DFT (PBEsol) predicts that Ti substituting for Zr (site 2 of 2) in Zr2Nb2WC5 in Cm (1 in 6) has a density of states within about 0.4 eV of the Fermi level of 0.316 states/eV per atom.
SCAN+rVV10 gives Pt2AgCuAl4 in Pmm2 a density of states within about 0.4 eV of the Fermi level of 0.260 states/eV per atom.
SCAN+rVV10 predicts that a neutral O interstitial in Al$_{9}$CaSr$_{4}$ in R$\bar{3}$m (28 atoms/cell) has a density of states within about 0.4 eV of the Fermi level of 0.382 states/eV per atom.
HISS predicts that Y4SiSbTe2 in No. 10 has a density of states within about 0.4 eV of the Fermi level of 0.247 states/eV per atom.
r2SCAN+D3(BJ) gives NbTa$_{3}$S$_{8}$ in Imm2 a density of states within about 0.4 eV of the Fermi level of 0.607 states/eV per atom and an energy of mixing from TaS2 and NbS2 in the P63/mmc structure of -1.969 meV/atom.
r2SCAN-L predicts that neutral Ta on the Hf site in Ta$_{3}$HfC$_{4}$ in Cmmm (32 atoms/cell) has a density of states within about 0.4 eV of the Fermi level of 0.303 states/eV per atom.
DFT (PBEsol) gives In$_{8}$La$_{3}$Ca in R3m a density of states within about 0.4 eV of the Fermi level of 0.610 states/eV per atom.
optB86b-vdW predicts that Sn substituting for Bi (site 2 of 2) in BaBiO3 in P-1 (1 in 6) has a density of states within about 0.4 eV of the Fermi level of 0.122 states/eV per atom.
DFT (r2SCAN) predicts that a substitutional Pt impurity at the Cu site (next to 5 In and 9 Ni) in In$_{4}$Cu$_{3}$Ni$_{5}$ in P3m1 (1 of 9 replaced) has a density of states within about 0.4 eV of the Fermi level of 0.545 states/eV per atom.
TM gives neutral Au on the Zr site in Au$_{6}$ZrMg in C2/m (32 atoms/cell) a density of states within about 0.4 eV of the Fermi level of 0.375 states/eV per atom.
DFT (r2SCAN) gives neutral Cu on the As site in Cu$_{2}$AsO$_{4}$ in I4$_{1}$/amd (28 atoms/cell) a density of states within about 0.4 eV of the Fermi level of 0.193 states/eV per atom, a spin polarisation near the Fermi level of -90.64 %, a net spin moment of the cell of 8 μB and a largest spin moment on one atom of 0.638 μB.
HSE03 predicts that a substitutional Ir impurity at the Co site in HfCo$_{2}$Si$_{2}$ in I4/mmm (1 of 10 replaced) has a density of states within about 0.4 eV of the Fermi level of 0.314 states/eV per atom.
DFT (PBEsol) gives Al$_{5}$RhY in P4/mmm a density of states within about 0.4 eV of the Fermi level of 0.281 states/eV per atom, a shear modulus (Hill average) of 67.38 GPa, a Young's modulus (Hill average) of 165.5 GPa, an elastic constant C11 of 195.1 GPa, an elastic constant C12 of 47.63 GPa and an elastic constant C13 of 55.86 GPa.
hybrid DFT (HSE06) gives Be substituting for Ni in Ni2B in I4/mcm (1 in 16) a density of states within about 0.4 eV of the Fermi level of 0.354 states/eV per atom.
HSEsol predicts that Pb substituting for Al in purple plague (AuAl2) in Fm-3m (1 in 16) has a density of states within about 0.4 eV of the Fermi level of 0.246 states/eV per atom.
hybrid DFT (HSE06) gives NiIrScY in F$\bar{4}$3m a density of states within about 0.4 eV of the Fermi level of 0.433 states/eV per atom.
r2SCAN+SOC predicts that Pt substituting for Pd (site 2 of 5) in Pd12AuBi3 in P4/mmm (1 in 24) has a density of states within about 0.4 eV of the Fermi level of 0.511 states/eV per atom.
DFT (PBEsol) predicts that Al$_{8}$Cu$_{3}$Ag$_{2}$ in Cmmm has a density of states within about 0.4 eV of the Fermi level of 0.265 states/eV per atom.
DFT (PBEsol) predicts that Cu2Ni5 in C2/m (remark: doubtful: two programs disagree under PBEsol) has a density of states within about 0.4 eV of the Fermi level of 1.410 states/eV per atom.
DFT (r2SCAN) gives a neutral Zr vacancy defect (20-fold site) in Co$_{2}$FeZr in C2/m (36 atoms/cell) a density of states within about 0.4 eV of the Fermi level of 0.827 states/eV per atom, a spin polarisation near the Fermi level of -42.18 %, a net spin moment of the cell of 42.32 μB and a largest spin moment on one atom of 2.903 μB.
DFT (r2SCAN) gives a substitutional Rh impurity at the Cu site in B2 CuPd in Pm$\bar{3}$m (1 of 16 replaced) (remark: doubtful: the average over energy may be far from the value at the Fermi level itself, and can even change the other way) a density of states within about 0.4 eV of the Fermi level of 0.899 states/eV per atom.
AM05 predicts that neutral Y on the In site in In$_{3}$Pd$_{2}$Y$_{3}$ in P31m (24 atoms/cell) has a density of states within about 0.4 eV of the Fermi level of 0.616 states/eV per atom.
mBEEF gives a substitutional Ta impurity at the Ca site (18-fold site) in Zn$_{7}$Pt$_{4}$Ca$_{3}$ in P$\bar{1}$ (1 of 6 replaced) a density of states within about 0.4 eV of the Fermi level of 0.381 states/eV per atom.
r2SCAN+D3(BJ) predicts that a neutral Ga vacancy defect (8-fold site) in Ga$_{9}$Cu$_{2}$Ca$_{3}$ in C2/m (28 atoms/cell) has a density of states within about 0.4 eV of the Fermi level of 0.282 states/eV per atom.
optB86b-vdW gives Ir substituting for Pt in Pt2PdSi4 in R-3m (1 in 8) a density of states within about 0.4 eV of the Fermi level of 0.333 states/eV per atom.
DFT (PBEsol) gives Ni$_{3}$Ca$_{2}$P$_{4}$ in P$\bar{4}$m2 a density of states within about 0.4 eV of the Fermi level of 0.484 states/eV per atom.
DFT (PBEsol) predicts that a substitutional Bi impurity at the Al site (next to 5 Al and 6 Cu) in eta2-CuAl (1 of 15 replaced) has a density of states within about 0.4 eV of the Fermi level of 0.248 states/eV per atom.
TASK predicts that Ga$_{3}$In$_{3}$N$_{4}$As$_{2}$ in Cm has a density of states within about 0.4 eV of the Fermi level of 0.054 states/eV per atom.
DFT (r2SCAN) gives Al$_{7}$Ag$_{5}$ in Pm a density of states within about 0.4 eV of the Fermi level of 0.277 states/eV per atom.
vdW-DF2 predicts that a substitutional vanadium impurity at the W site in WTi$_{2}$Cr$_{2}$C$_{5}$ in R$\bar{3}$m (1 of 4 replaced) has a density of states within about 0.4 eV of the Fermi level of 0.546 states/eV per atom, a spin polarisation near the Fermi level of 22.82 %, a net spin moment of the cell of 10.03 μB and a largest spin moment on one atom of 1.363 μB.
DFT (PBEsol) predicts that Sn$_{2}$Ta in P3$_{2}$12 has a density of states within about 0.4 eV of the Fermi level of 0.428 states/eV per atom.
hybrid DFT (HSE06) gives a substitutional La impurity at the Ca site in Cu$_{4}$YCa$_{2}$Ge$_{4}$ in C2/m (1 of 6 replaced) a density of states within about 0.4 eV of the Fermi level of 0.315 states/eV per atom.